DFT results

formula	case	theory	remark	single stable charge state over the full range of EF in the Ge gap [e]
an O vacancy near the interface of GeO2 on Ge(111)	3.6 Å into the amorphous GeO2 from interface 1, at a site bonded to 2 Ge	DFT (r2SCAN)	one site in one model; shallow levels aren't counted	0.00